Simulation summary

Within transition-state theory on rev-vdW-DF2//r2SCAN+rVV10, the reaction C6H13S* → C6H13* + S* at a full inhibitor layer of hexanethiol (bound by HexSH → C6H13S* + ½ H2; 6.1 per nm²) on pristine W(110) (1.48 nm² cell) (remark: r2SCAN+rVV10 missed its lab check on layers' densities and losses; the loss may only thin the layer; the product can fall back, so it assumes a further step that takes 1 s; the products may lie far above their lowest places; the reference surface relaxed to a lower form) is found to have a log10 of the net rate per site in s⁻¹, ignoring competing reactions (150 °C) of 0.9, a log10 of the net rate per site in s⁻¹, ignoring competing reactions (250 °C) of 0.8, a log10 of the net rate per site in s⁻¹, ignoring competing reactions (350 °C) of 0.6 and a log10 of the net rate per site in s⁻¹, ignoring competing reactions (450 °C) of 0.5.